{"compound": "BLi3", "space_group": "Fm-3m, #225", "method": "DFT (PBE)", "density [g/cm^3]": 1.17, "formation energy with respect to competing phases [meV per atom]": 446, "E_coh per atom [eV per atom]": 2.40, "D(E_F) [per eV per atom]": 0.42}